Within Stillinger-Weber (force field), ordered Zn$_{0.25}$Hg$_{0.75}$Se (P$\bar{4}$3m, #215) is found to have a mixing enthalpy with respect to F$\bar{4}$3m ZnSe and F$\bar{4}$3m HgSe of 8.876 meV per atom.